[Boltzmann equation in PET-MAD, on a structure that the potential relaxed and DFT didn't] LuLaSe3 in Cmcm, temperature: 300: relative weight of the Wigner coherence term in κ_lat at 300 K (BTE with an ML interatomic potential) = 5 %, four-phonon scattering rate normalized to the total rate for heat-carrying phonons at 300 K (BTE with MLP force constants) = 8 %, phonon MFP at 50% of cumulative κL at 300 K from the Boltzmann transport equation with an MLIP = 14.9 nm
[Boltzmann equation in PET-MAD, on a structure that the potential relaxed and DFT didn't] LaAlTeO6 in P312, temperature: 300: relative weight of the Wigner coherence term in κ_lat at 300 K (BTE with an ML interatomic potential) = 2 %, four-phonon scattering rate normalized to the total rate for heat-carrying phonons at 300 K (BTE with MLP force constants) = 4 %, phonon MFP at 50% of cumulative κL at 300 K from the Boltzmann transport equation with an MLIP = 31.9 nm
[Boltzmann equation in PET-MAD, on a structure that the potential relaxed and DFT didn't] CsSrBi in P4/nmm, temperature: 300: relative weight of the Wigner coherence term in κ_lat at 300 K (BTE with an ML interatomic potential) = 3 %, four-phonon scattering rate normalized to the total rate for heat-carrying phonons at 300 K (BTE with MLP force constants) = 10 %, phonon MFP at 50% of cumulative κL at 300 K from the Boltzmann transport equation with an MLIP = 10.4 nm
[Boltzmann equation in PET-MAD, on a structure that the potential relaxed and DFT didn't] MgNa2GeO4 in Pmn21, temperature: 300: relative weight of the Wigner coherence term in κ_lat at 300 K (BTE with an ML interatomic potential) = 3 %, four-phonon scattering rate normalized to the total rate for heat-carrying phonons at 300 K (BTE with MLP force constants) = 6 %, phonon MFP at 50% of cumulative κL at 300 K from the Boltzmann transport equation with an MLIP = 47.9 nm
[Boltzmann equation in PET-MAD, on a structure that the potential relaxed and DFT didn't] Ga2GeAs2 in Cm, temperature: 300, grain: 50: relative weight of the Wigner coherence term in κ_lat at 300 K (BTE with an ML interatomic potential) = 1 %, four-phonon scattering rate normalized to the total rate for heat-carrying phonons at 300 K (BTE with MLP force constants) = 10 %, phonon MFP at 50% of cumulative κL at 300 K from the Boltzmann transport equation with an MLIP = 180.0 nm, orientationally averaged lattice thermal conductivity κ_lat with grain-boundary scattering (d = 50 nm, T = 300 K, ML potential, BTE) = 8.86 W/(m·K)
[Boltzmann equation in PET-MAD, on a structure that the potential relaxed and DFT didn't] LiRb2SeBr in P4/nmm, temperature: 300: relative weight of the Wigner coherence term in κ_lat at 300 K (BTE with an ML interatomic potential) = 13 %, four-phonon scattering rate normalized to the total rate for heat-carrying phonons at 300 K (BTE with MLP force constants) = 18 %, phonon MFP at 50% of cumulative κL at 300 K from the Boltzmann transport equation with an MLIP = 6.0 nm
[Boltzmann equation in PET-MAD, on a structure that the potential relaxed and DFT didn't] ZnBa2Sb2 in Ibam, temperature: 300: relative weight of the Wigner coherence term in κ_lat at 300 K (BTE with an ML interatomic potential) = 8 %, four-phonon scattering rate normalized to the total rate for heat-carrying phonons at 300 K (BTE with MLP force constants) = 8 %, phonon MFP at 50% of cumulative κL at 300 K from the Boltzmann transport equation with an MLIP = 15.3 nm
[Boltzmann equation in PET-MAD, on a structure that the potential relaxed and DFT didn't] LaKSe2 in P63/mmc, temperature: 300: relative weight of the Wigner coherence term in κ_lat at 300 K (BTE with an ML interatomic potential) = 2 %, four-phonon scattering rate normalized to the total rate for heat-carrying phonons at 300 K (BTE with MLP force constants) = 13 %, phonon MFP at 50% of cumulative κL at 300 K from the Boltzmann transport equation with an MLIP = 22.3 nm
[Boltzmann equation in PET-MAD, on a structure that the potential relaxed and DFT didn't] CoAgO2 in P63/mmc, temperature: 300: relative weight of the Wigner coherence term in κ_lat at 300 K (BTE with an ML interatomic potential) = 2 %, four-phonon scattering rate normalized to the total rate for heat-carrying phonons at 300 K (BTE with MLP force constants) = 7 %, phonon MFP at 50% of cumulative κL at 300 K from the Boltzmann transport equation with an MLIP = 82.0 nm
[Boltzmann equation in PET-MAD, on a structure that the potential relaxed and DFT didn't] CsMg2BiTe in I4mm, temperature: 300: relative weight of the Wigner coherence term in κ_lat at 300 K (BTE with an ML interatomic potential) = 4 %, four-phonon scattering rate normalized to the total rate for heat-carrying phonons at 300 K (BTE with MLP force constants) = 21 %, phonon MFP at 50% of cumulative κL at 300 K from the Boltzmann transport equation with an MLIP = 15.4 nm
[Boltzmann equation in PET-MAD, on a structure that the potential relaxed and DFT didn't] RePCl in P21/c, temperature: 300: relative weight of the Wigner coherence term in κ_lat at 300 K (BTE with an ML interatomic potential) = 1 %, four-phonon scattering rate normalized to the total rate for heat-carrying phonons at 300 K (BTE with MLP force constants) = 4 %, phonon MFP at 50% of cumulative κL at 300 K from the Boltzmann transport equation with an MLIP = 54.1 nm
[Boltzmann equation in PET-MAD, on a structure that the potential relaxed and DFT didn't] CdNaSb in Pnma, temperature: 300: relative weight of the Wigner coherence term in κ_lat at 300 K (BTE with an ML interatomic potential) = 14 %, four-phonon scattering rate normalized to the total rate for heat-carrying phonons at 300 K (BTE with MLP force constants) = 11 %, phonon MFP at 50% of cumulative κL at 300 K from the Boltzmann transport equation with an MLIP = 19.1 nm
[Boltzmann equation in PET-MAD, on a structure that the potential relaxed and DFT didn't] CsInBr2F2 in P4/mmm, temperature: 300: relative weight of the Wigner coherence term in κ_lat at 300 K (BTE with an ML interatomic potential) = 8 %, four-phonon scattering rate normalized to the total rate for heat-carrying phonons at 300 K (BTE with MLP force constants) = 14 %, phonon MFP at 50% of cumulative κL at 300 K from the Boltzmann transport equation with an MLIP = 5.8 nm
[Boltzmann equation in PET-MAD, on a structure that the potential relaxed and DFT didn't] YPO4 in I41/amd, temperature: 300: relative weight of the Wigner coherence term in κ_lat at 300 K (BTE with an ML interatomic potential) = 2 %, four-phonon scattering rate normalized to the total rate for heat-carrying phonons at 300 K (BTE with MLP force constants) = 6 %, phonon MFP at 50% of cumulative κL at 300 K from the Boltzmann transport equation with an MLIP = 41.1 nm
[Boltzmann equation in PET-MAD, on a structure that the potential relaxed and DFT didn't] OsLa4Br4 in C2/c, temperature: 300: relative weight of the Wigner coherence term in κ_lat at 300 K (BTE with an ML interatomic potential) = 25 %, four-phonon scattering rate normalized to the total rate for heat-carrying phonons at 300 K (BTE with MLP force constants) = 5 %, phonon MFP at 50% of cumulative κL at 300 K from the Boltzmann transport equation with an MLIP = 12.4 nm
[Boltzmann equation in PET-MAD, on a structure that the potential relaxed and DFT didn't] BaBr2 in P4/n, temperature: 300: relative weight of the Wigner coherence term in κ_lat at 300 K (BTE with an ML interatomic potential) = 46 %, four-phonon scattering rate normalized to the total rate for heat-carrying phonons at 300 K (BTE with MLP force constants) = 11 %, phonon MFP at 50% of cumulative κL at 300 K from the Boltzmann transport equation with an MLIP = 8.3 nm
[Boltzmann equation in PET-MAD, on a structure that the potential relaxed and DFT didn't] Hg2Ag2GeO4 in C2, temperature: 300: relative weight of the Wigner coherence term in κ_lat at 300 K (BTE with an ML interatomic potential) = 8 %, four-phonon scattering rate normalized to the total rate for heat-carrying phonons at 300 K (BTE with MLP force constants) = 13 %, phonon MFP at 50% of cumulative κL at 300 K from the Boltzmann transport equation with an MLIP = 38.0 nm
[Boltzmann equation in PET-MAD, on a structure that the potential relaxed and DFT didn't] CaBr2 in Pbcn, temperature: 300: relative weight of the Wigner coherence term in κ_lat at 300 K (BTE with an ML interatomic potential) = 15 %, four-phonon scattering rate normalized to the total rate for heat-carrying phonons at 300 K (BTE with MLP force constants) = 19 %, phonon MFP at 50% of cumulative κL at 300 K from the Boltzmann transport equation with an MLIP = 5.5 nm
[Boltzmann equation in PET-MAD, on a structure that the potential relaxed and DFT didn't] Y3AgSiSe7 in P63, temperature: 300: relative weight of the Wigner coherence term in κ_lat at 300 K (BTE with an ML interatomic potential) = 24 %, four-phonon scattering rate normalized to the total rate for heat-carrying phonons at 300 K (BTE with MLP force constants) = 9 %, phonon MFP at 50% of cumulative κL at 300 K from the Boltzmann transport equation with an MLIP = 10.8 nm
[Boltzmann equation in PET-OMat, on a structure that the potential relaxed and DFT didn't] Li2CrO4 in I-42d, temperature: 300: relative weight of the Wigner coherence term in κ_lat at 300 K (BTE with an ML interatomic potential) = 9 %, four-phonon scattering rate normalized to the total rate for heat-carrying phonons at 300 K (BTE with MLP force constants) = 11 %, phonon MFP at 50% of cumulative κL at 300 K from the Boltzmann transport equation with an MLIP = 24.2 nm
[Boltzmann equation in PET-MAD, on a structure that the potential relaxed and DFT didn't] TlK2As2 in Pnma, temperature: 300: relative weight of the Wigner coherence term in κ_lat at 300 K (BTE with an ML interatomic potential) = 32 %, four-phonon scattering rate normalized to the total rate for heat-carrying phonons at 300 K (BTE with MLP force constants) = 13 %, phonon MFP at 50% of cumulative κL at 300 K from the Boltzmann transport equation with an MLIP = 10.3 nm
[Boltzmann equation in PET-MAD, on a structure that the potential relaxed and DFT didn't] OsBa3ON4 in I4cm, temperature: 300: relative weight of the Wigner coherence term in κ_lat at 300 K (BTE with an ML interatomic potential) = 25 %, four-phonon scattering rate normalized to the total rate for heat-carrying phonons at 300 K (BTE with MLP force constants) = 15 %, phonon MFP at 50% of cumulative κL at 300 K from the Boltzmann transport equation with an MLIP = 5.3 nm
[Boltzmann equation in PET-MAD, on a structure that the potential relaxed and DFT didn't] ZnMgBaS3 in Cmcm, temperature: 300: relative weight of the Wigner coherence term in κ_lat at 300 K (BTE with an ML interatomic potential) = 10 %, four-phonon scattering rate normalized to the total rate for heat-carrying phonons at 300 K (BTE with MLP force constants) = 8 %, phonon MFP at 50% of cumulative κL at 300 K from the Boltzmann transport equation with an MLIP = 8.6 nm
[Boltzmann equation in PET-MAD, on a structure that the potential relaxed and DFT didn't] Ag3Mg4NaSb4 in P-42m, temperature: 300: relative weight of the Wigner coherence term in κ_lat at 300 K (BTE with an ML interatomic potential) = 24 %, four-phonon scattering rate normalized to the total rate for heat-carrying phonons at 300 K (BTE with MLP force constants) = 16 %, phonon MFP at 50% of cumulative κL at 300 K from the Boltzmann transport equation with an MLIP = 7.2 nm
[Boltzmann equation in PET-MAD, on a structure that the potential relaxed and DFT didn't] AgNaRbSb in P21/m, temperature: 300: relative weight of the Wigner coherence term in κ_lat at 300 K (BTE with an ML interatomic potential) = 16 %, four-phonon scattering rate normalized to the total rate for heat-carrying phonons at 300 K (BTE with MLP force constants) = 15 %, phonon MFP at 50% of cumulative κL at 300 K from the Boltzmann transport equation with an MLIP = 9.8 nm
[Boltzmann equation in PET-MAD, on a structure that the potential relaxed and DFT didn't] In2CaTe4 in Cccm, temperature: 300: relative weight of the Wigner coherence term in κ_lat at 300 K (BTE with an ML interatomic potential) = 20 %, four-phonon scattering rate normalized to the total rate for heat-carrying phonons at 300 K (BTE with MLP force constants) = 11 %, phonon MFP at 50% of cumulative κL at 300 K from the Boltzmann transport equation with an MLIP = 7.1 nm
[Boltzmann equation in PET-MAD, on a structure that the potential relaxed and DFT didn't] ScRbO2 in Pna21, temperature: 300: relative weight of the Wigner coherence term in κ_lat at 300 K (BTE with an ML interatomic potential) = 34 %, four-phonon scattering rate normalized to the total rate for heat-carrying phonons at 300 K (BTE with MLP force constants) = 19 %, phonon MFP at 50% of cumulative κL at 300 K from the Boltzmann transport equation with an MLIP = 2.6 nm
[Boltzmann equation in PET-MAD, on a structure that the potential relaxed and DFT didn't] LaThN2Cl in P3m1, temperature: 300: relative weight of the Wigner coherence term in κ_lat at 300 K (BTE with an ML interatomic potential) = 1 %, four-phonon scattering rate normalized to the total rate for heat-carrying phonons at 300 K (BTE with MLP force constants) = 7 %, phonon MFP at 50% of cumulative κL at 300 K from the Boltzmann transport equation with an MLIP = 32.9 nm
[Boltzmann equation in PET-MAD, on a structure that the potential relaxed and DFT didn't] SnTiO4 in I41md, temperature: 300: relative weight of the Wigner coherence term in κ_lat at 300 K (BTE with an ML interatomic potential) = 16 %, four-phonon scattering rate normalized to the total rate for heat-carrying phonons at 300 K (BTE with MLP force constants) = 20 %, phonon MFP at 50% of cumulative κL at 300 K from the Boltzmann transport equation with an MLIP = 7.2 nm
[Boltzmann equation in PET-OMat, on a structure that the potential relaxed and DFT didn't] Rb4UO5 in I4, temperature: 300: relative weight of the Wigner coherence term in κ_lat at 300 K (BTE with an ML interatomic potential) = 11 %, four-phonon scattering rate normalized to the total rate for heat-carrying phonons at 300 K (BTE with MLP force constants) = 13 %, phonon MFP at 50% of cumulative κL at 300 K from the Boltzmann transport equation with an MLIP = 17.5 nm
[Boltzmann equation in PET-MAD, on a structure that the potential relaxed and DFT didn't] TiLi2K2Se4 in P42/mcm, temperature: 300: relative weight of the Wigner coherence term in κ_lat at 300 K (BTE with an ML interatomic potential) = 21 %, four-phonon scattering rate normalized to the total rate for heat-carrying phonons at 300 K (BTE with MLP force constants) = 18 %, phonon MFP at 50% of cumulative κL at 300 K from the Boltzmann transport equation with an MLIP = 6.4 nm
[Boltzmann equation in PET-MAD, on a structure that the potential relaxed and DFT didn't] GaBiO4 in Cmmm, temperature: 300: relative weight of the Wigner coherence term in κ_lat at 300 K (BTE with an ML interatomic potential) = 1 %, four-phonon scattering rate normalized to the total rate for heat-carrying phonons at 300 K (BTE with MLP force constants) = 5 %, phonon MFP at 50% of cumulative κL at 300 K from the Boltzmann transport equation with an MLIP = 47.1 nm